Simulation summary

1. SiO₂ on polar Al₀.₂₅Ga₀.₇₅N surfaces, model's only N atom bonded to four Al in the Al0.25Ga0.75N in a stack: PBEsol on HSE06 geometries (remark: atoms' shifts narrowly missed their lab check; one small model of the interface) initial-state N 1s binding-energy shift (relative to the mean line inside the Al0.25Ga0.75N) -0.46 eV